crystal & symmetry & case & method & remark & result \\
\hline
ordered Si0.5Sn0.5 & P3m1, no. 156 & (0001) plane strained biaxially by +3% & PBE & - & density of states within about 0.2 eV of the Fermi energy 0.133 states/eV per atom; E_strained − E_unstrained 14.45 meV per atom; average in-plane normal stress (+ tensile, − compressive) 2.753 GPa \\
zirconium molybdenum nitride (ZrMo2N3) & Immm, no. 71 & - & PBEsol & - & density of states within about 0.2 eV of the Fermi energy 0.633 states/eV per atom \\
PdFe3 & Cmmm & - & LAK & - & density of states within about 0.2 eV of the Fermi energy 0.725 states/eV per atom; Fermi velocity averaged over the Fermi surface 3.575 10⁵ m/s; electron spin polarization in an energy window around EF -65.65 %; largest local magnetic moment (spin contribution) 3.017 μB \\
β′-AgZn & Pm-3m & -1.5% biaxial strain in the (001) plane & PBE & - & density of states within about 0.2 eV of the Fermi energy 0.246 states/eV per atom; Fermi velocity averaged over the Fermi surface 14.64 10⁵ m/s; average in-plane normal stress (+ tensile, − compressive) -0.565 GPa \\
C2I2LaY & Cm, no. 8 & (001) plane strained biaxially by +1.2% & vdW-DF-cx & - & density of states within about 0.2 eV of the Fermi energy 0.296 states/eV per atom; E_strained − E_unstrained 1.913 meV per atom; average in-plane normal stress (+ tensile, − compressive) 0.978 GPa \\
Pt4SiGe3 & Pm & +2% biaxial strain in the (100) plane & LDA+SOC & - & density of states within about 0.2 eV of the Fermi energy 0.306 states/eV per atom \\
intermetallic AuZn & Pm-3m, no. 221 & constrained to the CuZn lattice & RPBE & - & density of states within about 0.2 eV of the Fermi energy 0.214 states/eV per atom; Fermi velocity averaged over the Fermi surface 15.58 10⁵ m/s; shear modulus (VRH average) 53.40 GPa; VRH Young's modulus 150.8 GPa; c11 306.3 GPa; c12 277.1 GPa \\
ReAg & Cmmm & - & RPBE & - & density of states within about 0.2 eV of the Fermi energy 0.787 states/eV per atom; Fermi velocity averaged over the Fermi surface 5.657 10⁵ m/s \\
AsGaInN & Pmm2, no. 25 & (100) plane strained biaxially by -2% & LDA & - & density of states within about 0.2 eV of the Fermi energy 0.189 states/eV per atom; Fermi velocity averaged over the Fermi surface 3.921 10⁵ m/s \\
intermetallic Zr3Tl & Pm-3n, no. 223 & - & revPBE & - & density of states within about 0.2 eV of the Fermi energy 0.961 states/eV per atom \\
WC-type NV & - & - & WC & doubtful & density of states within about 0.2 eV of the Fermi energy 0.153 states/eV per atom \\
Pd6GeSi2 & P-6 & +3% biaxial strain in the (0001) plane & r²SCAN & doubtful: the k-mesh, or the interpolation on it, may be too coarse & density of states within about 0.2 eV of the Fermi energy 0.216 states/eV per atom \\
ordered Hf0.5Zr0.5WCr & Imm2, no. 44 & - & PBE & - & density of states within about 0.2 eV of the Fermi energy 0.537 states/eV per atom \\
Ag2CuSn & P3m1 & at 20 GPa & PBEsol & - & density of states within about 0.2 eV of the Fermi energy 0.286 states/eV per atom; Fermi velocity averaged over the Fermi surface 9.474 10⁵ m/s \\
rhombohedral AgSbTe2 & - & - & PBEsol & - & density of states within about 0.2 eV of the Fermi energy 0.277 states/eV per atom; Fermi velocity averaged over the Fermi surface 7.158 10⁵ m/s; intraband plasma frequency ωp (isotropic average) 3.982 eV; free-carrier plasma energy in the ab plane 3.936 eV; c-axis unscreened plasma energy 4.072 eV; ⟨ρλ⟩ (orientational average) 23.04 10⁻¹⁶ Ω m² \\
titanium iridium silicide (Ti3IrSi4) & Pm, no. 6 & -2.25% [100] uniaxial strain, lateral dimensions fixed & PBE & - & density of states within about 0.2 eV of the Fermi energy 0.585 states/eV per atom \\
Mn3Co3Ni2 & P4mm & - & rSCAN & - & density of states within about 0.2 eV of the Fermi energy 0.571 states/eV per atom; electron spin polarization in an energy window around EF -53.36 %; largest local magnetic moment (spin contribution) 3.428 μB \\
intermetallic IrCu2Al & R3m, no. 160 & 7.5 GPa & r²SCAN & - & density of states within about 0.2 eV of the Fermi energy 0.414 states/eV per atom \\
B2 RuTi & Pm-3m, no. 221 & - & PBEsol & - & density of states within about 0.2 eV of the Fermi energy 0.253 states/eV per atom; Fermi velocity averaged over the Fermi surface 7.476 10⁵ m/s; shear modulus (VRH average) 112.8 GPa; VRH Young's modulus 291.5 GPa; c11 439.9 GPa; c12 131.3 GPa \\
GeNiSi & P6_3/mmc, no. 194 & - & r²SCAN & - & density of states within about 0.2 eV of the Fermi energy 0.751 states/eV per atom \\
intermetallic TiNbCo6 & P4/mmm, no. 123 & - & LDA & - & density of states within about 0.2 eV of the Fermi energy 1.084 states/eV per atom \\
intermetallic TiNb & R-3m, no. 166 & - & PBE & - & density of states within about 0.2 eV of the Fermi energy 1.634 states/eV per atom; Fermi velocity averaged over the Fermi surface 3.918 10⁵ m/s \\
zirconium niobium nitride (ZrNb2N3) & I4/mmm, no. 139 & - & PBE & - & density of states within about 0.2 eV of the Fermi energy 0.411 states/eV per atom \\
VMoN2 & P-6m2 & +2% biaxial strain in the (0001) plane & r²SCAN & - & density of states within about 0.2 eV of the Fermi energy 0.586 states/eV per atom; E_strained − E_unstrained 14.91 meV per atom; average in-plane normal stress (+ tensile, − compressive) 12.50 GPa \\